DFT results

With PET-OMAD-S (machine-learned potential), we obtain for SrGa5 (P6/mmm) a formation enthalpy of -0.3 eV/atom.
Calculations on In on the Bi site (InBi) (6-fold site) in laitakarite (Bi4Se3) (1/16 substitution) with r²SCAN+D3(BJ) yield a theoretical HOMO-LUMO energy gap ΔEHL of 0.000 eV.
With DFT-LDA, we obtain for Ti substituting for Hf in HfZrV4 (F-43m) (1 in 4) a density of states within about 0.4 eV of the Fermi energy of 1.882 states/eV per atom.
Calculations on the (100) surface of AgIn5Sb (I4mm) (8.2 Å film) with HSE06 hybrid DFT (remark: doubtful: the cells may differ in a second way, such as a distortion that only some of them made, so their differences needn't come from the stated change) yield a density of states within about 0.2 eV of the Fermi energy of 0.410 states/eV per atom.
With optB88-vdW, we obtain for a (100) slab of orthorhombic lithium indium disulfide (6.9 Å thick film) (remark: doubtful: it includes the strain energy of another functional's geometry) a specific surface energy of 0.6 J m-2.
With r²SCAN+rVV10, we obtain for Pb on the Ta site (PbTa) in TaS2 (tantalum disulphide) (R-3m) (1/8 substitution) an energy of substitution of 4.1 eV.
With DFT (PBEsol), we obtain for a neutral C vacancy (site 3 of 4) in TaNbC2 (P2/m) (24-atom cell) a density of states within about 0.4 eV of the Fermi energy of 0.346 states/eV per atom.
With r²SCAN+SOC, we obtain for Ti2PdSiGe (Pmc21) a density of states within about 0.4 eV of the Fermi energy of 0.579 states/eV per atom and a mixing energy relative to Ti2PdSi2 and Ti2PdGe2 in the P4/mbm structure of 1.674 meV atom⁻¹.
Calculations on Tl on the Al site (TlAl) (11-fold site) in δ-Pd2Al3 (1/27 substitution) with DFT (PBEsol) yield a density of states within about 0.4 eV of the Fermi energy of 0.243 states/eV per atom.
Calculations on ordered Ta2W0.5Mo0.5 (P4/mmm) with DFT (PBEsol) yield a formation enthalpy of -0.1 eV/atom.
With r²SCAN+SOC, we obtain for the (001) surface of Y5InTe4 (I4/m) (9.1 Å film) a density of states within about 0.2 eV of the Fermi energy of 0.376 states/eV per atom.
Calculations on the (10-10) surface of BaMo3Se3 (P63/m) (7.7 Å film) with vdW-DF3-opt1 yield a vacuum work function of 2.8 eV.